[r2SCAN+rVV10] C15 CaAl2 (No. 227), Zr-on-Ca substitution (Zr(Ca)), 25% Zr-doped: average DOS within approximately ±0.4 eV of the Fermi level = 0.421 states/eV per atom
[PBEsol] rhombohedral TaAlCSi (No. 160), Ag-on-Al substitution (Ag(Al)), 25% Ag-doped: average DOS within approximately ±0.4 eV of the Fermi level = 0.292 states/eV per atom
[PBEsol] trigonal HfZrCN (No. 156), Se-on-N substitution (Se(N)), 1 out of 9: average DOS within approximately ±0.4 eV of the Fermi level = 0.317 states/eV per atom
[PBEsol] Mo6InAs (Pm-3), Ga substituting for In, 1 in 4: average DOS within approximately ±0.4 eV of the Fermi level = 0.518 states/eV per atom
[PBEsol] Zr6FeS2 (P-62m): average DOS within approximately ±0.4 eV of the Fermi level = 0.810 states/eV per atom
[PBEsol] cubic Laves phase ZrZn2, Nb-on-Zr substitution (Nb(Zr)), 1 out of 8: average DOS within approximately ±0.4 eV of the Fermi level = 0.931 states/eV per atom
[PBE] orthorhombic lanthanum yttrium platinum silicide LaYPt4Si4 (No. 65), neutral Si-on-Pt antisite (Si(Pt)) (site 1 of 2), 30 atoms per supercell: average DOS within approximately ±0.4 eV of the Fermi level = 0.367 states/eV per atom
[vdW-DF-cx] tetragonal niobium chromium nitride NbCrN (No. 129), Bi-on-Nb substitution (Bi(Nb)), 25% Bi-doped: average DOS within approximately ±0.4 eV of the Fermi level = 0.513 states/eV per atom
[optB88-vdW] RuIr2NiSi8 (Cmmm): average DOS within approximately ±0.4 eV of the Fermi level = 0.362 states/eV per atom
[PBEsol] monoclinic TiAl3 (titanium trialuminide) (No. 12), neutral Ti vacancy defect (Vac(Ti)), 24 atoms per supercell: average DOS within approximately ±0.4 eV of the Fermi level = 0.622 states/eV per atom
[r²SCAN] orthorhombic In2Al2N3P (No. 25), Mg-on-Al substitution (Mg(Al)) (next to 2 N), 1 out of 8: average DOS within approximately ±0.4 eV of the Fermi level = 0.089 states/eV per atom
[PBE+D3(BJ)] GePbSi2C3Sn (Pm): average DOS within approximately ±0.4 eV of the Fermi level = 0.056 states/eV per atom
[LDA] hexagonal MnTe (manganese telluride) (No. 194), (11-20) surface, 4.0 Å thick: average DOS within approximately ±0.4 eV of the Fermi level = 1.377 states/eV per atom, largest atomic spin magnetic moment = 2.303 μB
[LDA] tetragonal intermetallic AgCu (No. 129), Cd-on-Cu substitution (Cd(Cu)), 25% Cd-doped: average DOS within approximately ±0.4 eV of the Fermi level = 0.270 states/eV per atom
[PBEsol] L12 Pt3Zn (Pm-3m), neutral Zn-on-Pt antisite, 32-atom cell: average DOS within approximately ±0.4 eV of the Fermi level = 0.722 states/eV per atom
[r²SCAN] trigonal ZrNb3C2N2 (No. 156), neutral C vacancy defect (Vac(C)) (next to 3 Nb and 3 Zr), 32 atoms per supercell: average DOS within approximately ±0.4 eV of the Fermi level = 0.376 states/eV per atom